Simulation summary

Formula, Symmetry, System, Theory, Result
orthorhombic CoFeB2, No. 38, -, PET-OMat-S (machine-learned potential), lowest optical phonon frequency at Γ (imaginary shown as negative) 218.6 cm⁻¹
rhombohedral Bi2Sb2S3Se3, No. 160, under 1 GPa, PBE+D3(BJ), atomic volume 25.2 Å^3/atom
WReS2Se2, P-6m2, -, optB88-vdW, ΔE_f -0.50 eV per atom
orthorhombic ZnCdF4, No. 65, under 3 GPa, PBEsol, lattice parameter along the a axis 6.881 Å; length of lattice vector b 6.917 Å; cell length c 3.283 Å; crystallographic density D_x 5.394 g cm⁻³; average nearest-neighbour interatomic distance 2.041 Å; d_min(F–first shell) 1.969 Å
cubic Al4RhCo3, No. 229, same cell size and shape as Ru3RhAl4, PET-OMat-S (machine-learned potential), Voigt–Reuss–Hill shear modulus 60.94 GPa; isotropic Young's modulus in the Voigt–Reuss–Hill (VRH) scheme 154.8 GPa; C11 159.8 GPa; C12 88.53 GPa; C44 87.30 GPa; VRH Poisson's ratio 0.270
tetragonal ZnCdTe2, No. 115, -, PBE, ΔE_f -0.58 eV per atom
tetragonal Sb2Sr2CdFe2O8, No. 139, -, HSE06, maximum spin magnetic moment on a single atom 3.410 μB
CdBr2, -, "sheet, same cell size and shape as CdCl2", HSE06, ionization potential (IP) 7.73 eV